Within HSE06 hybrid DFT, O vacancy with 2 added F atoms near the monoclinic HfO₂(001)/amorphous SiO₂ interface (distance to interface 2 = 0.8 Å, in m-HfO₂) (remark: one site in one model; not checked against measurements) is found to have a binding energy (positive if bound) relative to 2 separate atoms of interstitial F 3.4 Å into the monoclinic HfO2 (Fermi level at the CBM of monoclinic HfO2) of 2.40 eV.